DFT results

Within r2SCAN-D4/SMD//B3LYP-D4 with no outer waters, the aqueous conversion of [Ga(C2H8N2)2(H2O)2]³⁺ (octahedral, singlet, ligand bound by 4 amine N) to [Ga(C2H8N2)(C2H9N2)(OH)(H2O)2]³⁺ (octahedral, singlet, ligand bound by 3 amine N, protonated at amine N) (balanced by liquid water; ligand, in any protonation state: ethylenediamine) (remark: not checked against measurements) is found to have a standard Gibbs energy change at 25 °C of 10.5 kJ/mol.
Cl substitution for Si at the (114)[1-10] symmetric tilt GB in C11b-type MoSi2 (1 solute atom per 0.81 nm²) was studied in r2SCAN (remark: not checked against measurements), where its segregation energy from a substitutional site in bulk MoSi2 (negative if bound) (most stable site) equals -2.07 eV.
Within r2SCAN+rVV10, the etch step *Al + *OH + HF(g) + H2O(g) → *Al-F + H2O(g) + H2O(g) (HF turning OH into H2O, with H2O as the proton's relay) on slab of AlN(0001) with H2O on one quarter of the topmost Al atoms and OH on all the others (cell area 1.00 nm²) (remark: other bonds change too; the polar slab has an unscreened field; the surface is metastable, as it has a lower form) is found to have a Al-F distance in the product between the atoms that were meant to bond of 3.36 Å.
Co substituting for Si at the coincidence interface of B20 CoSi(001) with bcc Ta(110) (one antisite defect in every 1.15 nm², 6:15 surface cells coincident, 1° twist, Ta lattice strained by 2.7% and -3.2%) was studied in RPBE (remark: the same calculation in r2SCAN missed its lab check; an idealized interface, with no sites tried inside the Ta; a lower structure may exist; the interface was relaxed in a higher electronic state; the host has moments that may be an artifact; the conductor would break within itself first), where its Rice-Wang change in the work of separation per antisite atom (negative if embrittling) (antisite atom on the Ta fracture surface) equals 1.42 eV.
Within RPBE on rescaled r2SCAN geometries, a free-standing 3 nm thick (110) film of Ir [Fm-3m] (22 atomic layers) (remark: not checked against measurements) is found to have an excess energy over the bulk crystal (0 K) of 0.159 eV/atom and an excess energy per nominal surface area (0 K) of 2.62 J/m².
a neutral O atom interacting with a second neutral O atom in vacuum (lowest electronic state found, unrestricted calculation) was studied in scalar-relativistic r2SCAN (remark: the basis may hold a barely bound electron too tightly), where its net number of unpaired spins (0.7 Å apart) equals 2.
Within scalar-relativistic PBE0, a neutral Ag atom interacting with a neutral Lu atom in vacuum (lowest electronic state found, head-on collision, vs. center-of-mass energy) (remark: not checked against measurements) is found to have a distance of closest approach (at 1 eV) of 2.053 Å, a distance of closest approach (at 3 eV) of 1.923 Å, a distance of closest approach (at 10 eV) of 1.698 Å, a distance of closest approach (at 30 eV) of 1.454 Å, a distance of closest approach (at 100 eV) of 1.181 Å and a distance of closest approach (at 300 eV) of 0.947 Å.
the reaction Si2H6* → SiH3SiH2* + H* on Mo(110) precovered with 4.5 N(CH3)2 per nm² (1.12 nm² cell) was studied in rev-vdW-DF2 (remark: not checked against measurements; it may split as it lands; the layer rearranges into a higher form than its reference, and a lower one may exist; an adsorbed state may be short-lived), where its reaction energy (each species adsorbed separately) equals -1.82 eV.
The ligand transfer O* + SOCl2 → O-SOCl* + Cl*, which hands Cl to a top Ni atom (originally bonded to 5 O) on NiO (100) surface, no adsorbates (1.38 nm² supercell) was studied in HSE06-D3(BJ)//r2SCAN+rVV10 (remark: not checked against measurements), where its reaction energy (from the separated reactants to the product) equals -1.34 eV.
Within r2SCAN-D4//ωB97X-D3(BJ), fragmentation of a free Ni(CO) molecule into CO⁺ + Ni⁻ by inelastic electron scattering (remark: not checked against measurements; the double hybrid and the other functionals disagree) is found to have a thermochemical threshold energy at 0 K of 14.89 eV.
Within rev-vdW-DF2, Ru(acac)(CO)2 adsorbed on Ru(10-11) (acac: acetylacetonate) is found to have a net Bader charge on the adsorbate of -0.78 e, a work function change on adsorption (one adsorbate per 1.59 nm²) of -0.32 eV and a highest harmonic wavenumber of the adsorbate of 3053 cm-1.
A Si atom (bonded to 2 H and N, and to 2 W of the surface; one of 2 alike) of intact adsorbed trisilylamine on bare W(110) surface (adsorbate coverage of 0.88 per nm²) was studied in r2SCAN on r2SCAN+rVV10 geometries (remark: partly dissociated, with a bond stretched by over 18%; at best metastable, as a reacted form is lower), where its Bader charge of Si (ground state) equals 1.95 e, its Bader charge of Si (with the core hole, counting its charge) equals 1.02 e and its adsorbate's gain of Bader electrons with the core hole (which overstates the charge transfer) equals 1.25.
Within r2SCAN, a Zn atom (bonded to 4 O and 1 H; to 4 O without the defect; 1.82 Å from the defect) at interstitial H (charge -1; as H on metal; nearest metals Ga at 1.7 Å, Zn at 1.8 Å, Zn at 2.6 Å, In at 3.0 Å and Ga at 3.1 Å) in non-crystalline InGaZnO4 formed by cooling at 270 kelvin per picosecond (remark: such values missed their lab check; a learned potential made the glass; usually not the lowest form at this charge) is found to have a quadrupole coupling C_Q of ⁶⁷Zn of 20.2 MHz and a field-gradient asymmetry η of 0.15.
the Pt(CH3)2(a) + H(a) → Pt(CH3)(a) + CH4(a) step at the silicon-terminated (011) plane of PtSi (indexed with b < a < c) was studied in harmonic transition-state theory on r2SCAN+rVV10//rev-vdW-DF2 (remark: the same calculation in rev-vdW-DF2 missed its lab check on barriers; a pose with a barely broken bond is lower; a much lower path may exist), where its log10 of the forward rate constant in s⁻¹ (200 °C, per site at unit coverages) equals -1.7, its log10 of the forward rate constant in s⁻¹ (300 °C, per site at unit coverages) equals 0.9 and its log10 of the forward rate constant in s⁻¹ (400 °C, per site at unit coverages) equals 2.7.
Within r2SCAN-D4//ωB97X-D3(BJ), the gas-phase dissociative ionization e⁻ + InMe(NMe2) → InMe + NMe2⁺ + 2 e⁻ (remark: not checked against measurements; a ground state's spin is unsure; the ion is taken intact, though it has a lower isomer) is found to have a thermochemical threshold energy at 0 K of 9.67 eV.
Within PBE0-D3(BJ)/SMD//B3LYP-D4, the aqueous reaction SiF2(OSiH3)2 + NH2OH → SiF2(ONH2)(OSiH3) + SiH3(OH) (undissociated molecules at 1 mol/L in pure water, no explicit solvent) (remark: checked against only a few measurements) is found to have a Gibbs energy of reaction at 25 °C of 25.0 kJ/mol.
Within DD-r2SCAN, interstitial B in C [Fd-3m] (in its lowest form at each charge) (remark: a doubtful state) is found to have a relaxation volume (charge 0) of 11.4 Å³, a slope of the formation energy with tensile biaxial strain in the (001) plane (charge 0, minimum over orientations) of -724 meV/%, a slope of the formation energy with tensile biaxial strain in the (001) plane (charge 0, maximum over orientations) of -346 meV/%, a slope of the formation energy with tensile strain under uniaxial stress along [110] (charge 0, minimum over orientations) of -505 meV/% and a slope of the formation energy with tensile strain under uniaxial stress along [110] (charge 0, maximum over orientations) of -150 meV/%.
Within HSE06 (partly with r2SCAN force constants) + T-matrix and Boltzmann transport, Ni on Ga's site in beta-Ga2O3 [C2/m] (octahedral Ga site, charge -1, 2 unpaired electrons, no free-carrier scattering, averaged over directions) (remark: the same calculation in r2SCAN missed its lab check on dopants that give free carriers; the defect's scattering is probably a little low; leaves out scattering by the defect's spin or reorientation) is found to have a threshold defect concentration (lowering the lattice thermal conductivity at 300 K by 10%) of 5e+20 cm⁻³.
Within TASK, a regular Si-Si bond site in the near-interface region of SiO2 on (001)-oriented Si0.75Ge0.25 pseudomorphically strained to Si (1.4 Å into Si0.75Ge0.25 from interface no. 1, site having 1 O and 3 Si atoms as bonding partners) (remark: one site in one model; one charge is only metastable; the same calculation in HSE06 missed its lab check) is found to have a transition level above valence band of Si0.75Ge0.25 (+2/0) of -1.33 eV.
A substitutional titanium impurity at the aluminum site in cubic ruthenium aluminide (RuAl) [Pm-3m] was studied in RPBE on r2SCAN geometries (remark: not checked against measurements), where its solution energy (against bulk Ti and bulk Al) equals -0.54 eV.
the transfer of one iodine atom from adsorbed MoNI2 to the Mo/N-terminated β-Mo2N(001) surface to leave adsorbed MoNI was studied in optB88-vdW//rev-vdW-DF2 (remark: the same calculation in rev-vdW-DF2 missed its lab check; the saddle has no imaginary mode on a rigid slab), where its activation barrier from the adsorbed reactant equals 0.01 eV.
Within harmonic transition-state theory on optB88-vdW//rev-vdW-DF2, the reaction Co(acac)2* → Co(acac)* + acac* on Si-terminated CoSi2(111) (acac: acetylacetonate) (remark: the same calculation in rev-vdW-DF2 missed its lab check on barriers; DFT didn't follow the whole path) is found to have a log10 of the forward rate constant in s⁻¹ (200 °C) of 7.5, a log10 of the forward rate constant in s⁻¹ (300 °C) of 8.7, a log10 of the forward rate constant in s⁻¹ (400 °C) of 9.5, a log10 of the backward rate constant in s⁻¹ (300 °C, per site at unit coverages) of -0.5 and a log10 of the reaction probability per collision from the gas (300 °C) of 0.0.
wurtzite-type ZnO with magnesium substituted on 8.33% of the cation sites (zero stress, one Zn44Mg4O48 special quasirandom structure (SQS), single-domain) was studied in HSE06 (remark: the same calculation in r2SCAN+rVV10 missed its lab check), where its piezoelectric constant d33 equals 10.4 pm/V, its piezoelectric constant d31 equals -5.0 pm/V, its piezoelectric constant d15 equals -9.9 pm/V and its piezoelectric constant d33,f of a clamped film (along c) equals 5.58 pm/V.
the gas-phase reaction Hf(MeCp)(NEtMe)3 → Hf(MeCp)(NEtMe)2 + NEtMe was studied in r2SCAN-D4//PBE0-D3(BJ) (remark: not checked against measurements), where its bond dissociation enthalpy at 298 K equals 348.1 kJ/mol.
Within r2SCAN+rVV10, wurtzite-type GaN with gadolinium substituted on 8.33% of the cation sites ((0001) epitaxial film, +1% biaxial strain, alloy modeled by one Ga44Gd4N48 SQS) (remark: the same calculation in HSE06 missed its lab check; 4f levels left out) is found to have a theoretical band gap (counting any defect levels) of 2.18 eV.
the gas-phase reaction Ge(OEt)4 + HF → GeF(OEt)3 + EtOH was studied in ωB97M(2)//PBE0-D3(BJ) (remark: not checked against measurements; the barrier from the reactants' complex may be much higher), where its activation enthalpy at 298 K (one step, from separated reactants) equals 25.4 kJ/mol.
tetragonal Ta2Se [P4/nmm] (cell and coordinates from the r²SCAN meta-GGA) was studied in PBEsol + Boltzmann transport with a constant relaxation time (remark: the same calculation in r2SCAN missed its lab check on Hall coefficients for a constant mean free path; without dispersion, so weakly bound layers or chains may lie too far apart; the mean Hall coefficient's sign depends on the scattering that is assumed; so anisotropic that a polycrystal's value can lie far from the mean), where its ordinary weak-field Hall coefficient at 295 K (negative if electron-like) (field along a) equals 1.76 ×10⁻¹⁰ m³/C, its ordinary weak-field Hall coefficient at 295 K (negative if electron-like) (field along c) equals 2.81 ×10⁻¹⁰ m³/C and its ordinary weak-field Hall coefficient at 295 K (negative if electron-like) (averaged over directions) equals 2.11 ×10⁻¹⁰ m³/C.
the gas-phase reaction [ZnH(NMe2)]2 → 2 ZnH(NMe2) was studied in a collision-limit estimate on PBE0-D3(BJ) (remark: not checked against measurements), where its log10 of an upper bound on the high-pressure rate constant in s⁻¹ (200 °C) equals 4.1, its log10 of an upper bound on the high-pressure rate constant in s⁻¹ (300 °C) equals 6.6 and its log10 of an upper bound on the high-pressure rate constant in s⁻¹ (400 °C) equals 8.3.
Within r2SCAN+rVV10, one CO molecule in borophosphosilicate glass (BPSG) with 3 B and 2 P atoms per 14 Si atoms (Si28B6P4O75 cell) (energetically preferred site in one glass model, centered 3.15 Å from the nearest atom of the unperturbed network, closest approach C–B at 2.90 Å, guest at rest) (remark: the glass is a bond-switching model) is found to have a harmonic wavenumber of the guest with the glass held still (highest mode) of 2190 cm-1, a harmonic wavenumber of the guest with the glass held still (2nd highest mode) of 180 cm-1, a harmonic wavenumber of the guest with the glass held still (3rd highest mode) of 110 cm-1, a harmonic wavenumber of the guest with the glass held still (4th highest mode) of 100 cm-1, a harmonic wavenumber of the guest with the glass held still (5th highest mode) of 50 cm-1 and a harmonic wavenumber of the guest with the glass held still (6th highest mode) of 30 cm-1.
the gas-phase reaction ZnCl(NHiPr) → ZnHCl + HN=CMe2 was studied in r2SCAN-D4//PBE0-D3(BJ) (remark: not checked against measurements), where its activation enthalpy at 298 K (one step) equals 149.1 kJ/mol.
an extra Na atom in organosilicate glass (SiCOH), CH2 bridge fraction 25% (charge 0 e, most stable site in each amorphous cell, cell-averaged) was studied in r2SCAN (remark: the glass is a bond-switching model; charge or spin leaves the guest in some cells), where its Bader charge of Na equals 0.60 e and its net spin moment equals 1 μB.
Within ωB97M-V//r2SCAN+rVV10, the reaction butanal → butanal* (bound by its C and its O) on amorphous HfO2 with 6.7×10¹⁴ OH/cm² (surface cell area 1.19 nm²) (remark: r2SCAN+rVV10 missed its lab check on barriers; one patch of a glass that a learned potential made) is found to have an activation barrier (from the adsorbed state) of 0.48 eV and a transition-state energy (relative to the separated reactants) of -0.80 eV.